When BrHgI2 (space group P1) is calculated with r²SCAN+D3(BJ) (remark: doubtful), the direction-averaged hole mass mh (harmonic mean) is 1.472 mₑ. We ran r²SCAN+rVV10 on ordered Zn0.75Cd0.25O2 (space group R-3) and found that its direction-averaged hole mass mh (harmonic mean) is 1.275 mₑ and its mixing enthalpy with respect to Pa-3 ZnO2 and Pa-3 CdO2 is 18.47 meV per atom. When As2LuO8Sc (space group I-4) is calculated with optB88-vdW, the direction-averaged hole mass mh (harmonic mean) is 1.668 mₑ and the mixing enthalpy with respect to I41/a LuAsO4 and I41/a ScAsO4 is 7.509 meV per atom. We ran rMGGAC on BrHOSr (space group P6_3mc) and found that its direction-averaged hole mass mh (harmonic mean) is 1.495 mₑ. When Hf3S4Se2 (space group Cm) is calculated with HSE06+D3(BJ), the direction-averaged hole mass mh (harmonic mean) is 0.594 mₑ. We ran r²SCAN+D3(BJ) on AlGaSSe (space group P3m1) and found that its direction-averaged hole mass mh (harmonic mean) is 0.504 mₑ. When KNaP2Zn2 (space group P-3m1) is calculated with PBEsol, the direction-averaged hole mass mh (harmonic mean) is 0.198 mₑ, the Hill-averaged shear modulus GH is 29.88 GPa, the Young's modulus (Voigt–Reuss–Hill average) is 72.82 GPa, the stiffness matrix element C11 is 138.6 GPa and the stiffness matrix element C12 is 41.26 GPa. When AgScSe2 (space group C2/m) is calculated with PBEsol, the direction-averaged hole mass mh (harmonic mean) is 0.287 mₑ, the Hill-averaged shear modulus GH is 23.20 GPa, the Young's modulus (Voigt–Reuss–Hill average) is 60.79 GPa, the maximum phonon frequency at Γ (simulation cell) is 258.1 cm^-1, the Poisson's ratio (Voigt–Reuss–Hill average) is 0.310 and the longitudinal sound velocity vl (polycrystalline) is 3.828 km s⁻¹. When As2Au2Cs3Rb (space group Pm) is calculated with PBEsol+D3(BJ), the direction-averaged hole mass mh (harmonic mean) is 1.127 mₑ. When Br4In2NaRb (space group P2/m) is calculated with r²SCAN+SOC (remark: doubtful), the direction-averaged hole mass mh (harmonic mean) is 1.389 mₑ. When CdPb3Te4 (space group C2/m) is calculated with PBEsol (remark: doubtful: the gap is so narrow that the bands may be inverted), the direction-averaged hole mass mh (harmonic mean) is 0.139 mₑ. We ran WC on LaNbO6Pb2 (space group I4/m) and found that its direction-averaged hole mass mh (harmonic mean) is 0.660 mₑ.